As₂BaCu₄ (space group Cmmm, #65) / r²SCAN / real part ε1 of the complex permittivity for 633 nm light: 6.0 / imaginary part of the dielectric constant at a wavelength of 633 nm: 11
Au₄GaIn₂ (space group Cmcm, #63) / r²SCAN / real part ε1 of the complex permittivity for 633 nm light: -19 / imaginary part of the dielectric constant at a wavelength of 633 nm: 18
In₃RuSn₂Y₃ (space group P-62m, #189) / r²SCAN / real part ε1 of the complex permittivity for 633 nm light: 11 / imaginary part of the dielectric constant at a wavelength of 633 nm: 17
HgMg₃ (space group P6₃/mmc, #194) / r²SCAN / real part ε1 of the complex permittivity for 633 nm light: -20 / imaginary part of the dielectric constant at a wavelength of 633 nm: 43
Al₄Cu₃Ni (space group P4/mmm, #123) / r²SCAN / real part ε1 of the complex permittivity for 633 nm light: -10 / imaginary part of the dielectric constant at a wavelength of 633 nm: 32
PbS₂Tl₂ (space group P-3m1, #164) / r2SCAN+rVV10 / real part ε1 of the complex permittivity for 633 nm light: 19 / imaginary part of the dielectric constant at a wavelength of 633 nm: 7.7
Hf2Cu5Zn5 (space group Pmmm) / r²SCAN / real part ε1 of the complex permittivity for 633 nm light: -9.7 / imaginary part of the dielectric constant at a wavelength of 633 nm: 17
HfTi₅ (space group P-62m, #189) / r²SCAN / real part ε1 of the complex permittivity for 633 nm light: -0.10 / imaginary part of the dielectric constant at a wavelength of 633 nm: 31
Ca₃Pd₂Sr₂ (space group C2/m, #12) / r²SCAN / real part ε1 of the complex permittivity for 633 nm light: -8.4 / imaginary part of the dielectric constant at a wavelength of 633 nm: 7.8
AgPdZr₄ (space group Cmmm, #65) / r²SCAN / real part ε1 of the complex permittivity for 633 nm light: -5.7 / imaginary part of the dielectric constant at a wavelength of 633 nm: 31
Ir₃La₂Si₄Ti (space group P-4m2, #115) / r²SCAN / real part ε1 of the complex permittivity for 633 nm light: 0.04 / imaginary part of the dielectric constant at a wavelength of 633 nm: 15
Hf₃Pt₁₂Sc (space group P4/mmm, #123) / r²SCAN / real part ε1 of the complex permittivity for 633 nm light: 17 / imaginary part of the dielectric constant at a wavelength of 633 nm: 40
InPtSc (space group P-62m, #189) / r²SCAN / real part ε1 of the complex permittivity for 633 nm light: 4.5 / imaginary part of the dielectric constant at a wavelength of 633 nm: 25
Mg₃PtRh₂ (space group Cmmm, #65) / r²SCAN / real part ε1 of the complex permittivity for 633 nm light: -8.6 / imaginary part of the dielectric constant at a wavelength of 633 nm: 17
MgNi₂Y (space group Amm2, #38) / r²SCAN / real part ε1 of the complex permittivity for 633 nm light: -4.6 / imaginary part of the dielectric constant at a wavelength of 633 nm: 19
CaNi₄Si₂ (space group P4₂/mnm, #136) / r²SCAN / real part ε1 of the complex permittivity for 633 nm light: -6.9 / imaginary part of the dielectric constant at a wavelength of 633 nm: 18
AuNbS2 (space group P-6m2) / r²SCAN / real part ε1 of the complex permittivity for 633 nm light: 9.3 / imaginary part of the dielectric constant at a wavelength of 633 nm: 15
alpha-titanium silicon carbide / r²SCAN / real part ε1 of the complex permittivity for 633 nm light: 3.2 / imaginary part of the dielectric constant at a wavelength of 633 nm: 21
Sr2Ni3RhSn4 (space group P-4m2) / r²SCAN / real part ε1 of the complex permittivity for 633 nm light: -5.6 / imaginary part of the dielectric constant at a wavelength of 633 nm: 11
Ca₈Mg₂Pd (space group C2/m, #12) / r²SCAN / real part ε1 of the complex permittivity for 633 nm light: -8.3 / imaginary part of the dielectric constant at a wavelength of 633 nm: 5.2
GaPd₄ (space group Fdd2, #43) / r²SCAN / real part ε1 of the complex permittivity for 633 nm light: -6.9 / imaginary part of the dielectric constant at a wavelength of 633 nm: 22
Cr₄ScTa (space group F-43m, #216) / r²SCAN / real part ε1 of the complex permittivity for 633 nm light: -11 / imaginary part of the dielectric constant at a wavelength of 633 nm: 43
Au₇BaCu₅ (space group Imm2, #44) / r²SCAN / real part ε1 of the complex permittivity for 633 nm light: -9.1 / imaginary part of the dielectric constant at a wavelength of 633 nm: 13
Hf₂Ti₃Zr₂ (space group C2/m, #12) / r²SCAN / real part ε1 of the complex permittivity for 633 nm light: -4.6 / imaginary part of the dielectric constant at a wavelength of 633 nm: 25